Simulation summary

Within LDA, rhombohedral In2Al3P5 (indium aluminum phosphide) (R3m, #160) (ε_biax = +2% in the (0001) plane, all other strains zero) is found to have a m_e* of 0.36 mₑ. monoclinic Si2C3 (C2/m, #12) was studied in GLLB-SC, where its m_e* equals 0.59 mₑ. Within rev-vdW-DF2, orthorhombic germanium monosulfide (Pnma, #62) is found to have a m_e* of 0.26 mₑ. Lu3Ga2Al2N7 (R3m) was studied in r2SCAN+SOC, where its m_e* equals 0.33 mₑ. trigonal Ga3AlN4 (gallium aluminum nitride) (P3m1, #156) (ε = +1.6% along [0001], all other strain components zero) was studied in GLLB-SC, where its m_e* equals 0.22 mₑ. orthorhombic PbZrO3 (lead zirconate) (Amm2, #38) (+4.5% [100]/[010] shear strain) was studied in PBEsol, where its m_e* equals 0.35 mₑ. Within MS-B86bl, orthorhombic Cs4Mg2Cd2Sb3As (Fmm2, #42) (under 0.5 GPa pressure) is found to have a m_e* of 0.19 mₑ. triclinic C8H7ClO2Ru (P-1, #2) (ε_biax = +3% in the (001) plane, all other strains zero) was studied in rVV10, where its m_e* equals 2.65 mₑ.